| Crystal | Symmetry | Method | Result | lab value |
|---|---|---|---|---|
| Hf4Zr5 | P63/mmc | PBEsol | magnetic moment per atom 0.0 μB per atom | - |
| Sr2MgTeO6 | C2/m | r2SCAN | V/N 12 Å³ per atom | - |
| (100)-oriented Bi8Ag7CsF32 surface | Imm2 | r2SCAN | surface energy per unit area 0.4 J/m^2 | - |
| Bi2CrSiO8 | P21/m | HSE06 | calculated lowest direct bandgap 3.12 eV | - |
| PbW6Ta13 | Cmcm | r²SCAN+rVV10 | magnetic moment per atom 0.0 μB per atom | - |
| zircon-type VHoO4 | - | r²SCAN+rVV10, averaged at 300 K | average hole effective mass 4.09 mₑ | - |
| AlCo3Sc2 | P63/mmc | r2SCAN | magnetic moment per atom 0.6 μB per atom | - |
| Ga10NiTi4Ge | I4/mmm | r2SCAN | formation energy from the elements -0.4 eV per atom | - |
| FeSb8B7F64 | Pm | r²SCAN+rVV10 | incompressibility 14 GPa | - |
| BiK2S2 | P-1 | r²SCAN+rVV10 | V/N 32 Å³ per atom | - |
| ordered TiCuGe0.5Si0.5 | P4/nmm | r2SCAN | incompressibility 152 GPa | - |
| Ti4Sr3NaO12 | Im-3m | r2SCAN | ρ_calc 4.70 g cm⁻³; ΔE vs. competing phases 46 meV/atom; E_coh 6.17 eV per atom; electronic density of states at the Fermi level N(EF) 0.27 per eV per atom | - |
| GaCu2Ba2 | Immm | PBEsol | ρ_calc 6.06 g cm⁻³; electronic density of states at the Fermi level N(EF) 0.77 per eV per atom | - |
| (111)-oriented cubic perovskite TaSrO3 surface | - | r²SCAN+rVV10 | surface energy per unit area 1.7 J/m^2 | - |
| SnKAs | P-3m1 | r²SCAN+rVV10 | shear elastic modulus 19 GPa; E-modulus 47 GPa | - |
| Ga2MgTeSe3 | P1 | HSE06 | calculated lowest direct bandgap 2.63 eV; calculated band-gap energy (incl. SOC) 2.49 eV | - |
| CdCl2 | P42/mnm | r2SCAN | formation energy from the elements -1.4 eV per atom | CdCl2 (C19, R-3m): formation enthalpy = -1.353 eV/atom (298.15 K) |
| Ge3Nb8SiTe16 | P-1 | HSE06 | calculated bandgap 0.2 eV | - |
| (331)-oriented inverse Heusler CoFe2Si surface | F-43m | r2SCAN | surface energy per unit area 2.5 J/m^2 | - |
| SnCdTe2 | R-3m | r2SCAN | ρ_calc 6.69 g cm⁻³; ΔE vs. competing phases 87 meV/atom; E_coh 2.55 eV per atom; electronic density of states at the Fermi level N(EF) 0.19 per eV per atom | - |
| Ga7MnAg8O8S8 | P1 | r2SCAN | ρ_calc 5.01 g cm⁻³; ΔE vs. competing phases 115 meV/atom; E_coh 3.88 eV per atom | - |
| (121)-oriented Al7Rh5Sc surface | Imm2 | PBEsol | surface energy per unit area 1.7 J/m^2 | - |
| YZr2Mo4Ge2Si2 | Immm | r2SCAN | shear elastic modulus 84 GPa; E-modulus 215 GPa | - |
| ZnBeF4 | P3121 | r2SCAN | magnetic moment per atom 0.0 μB per atom | - |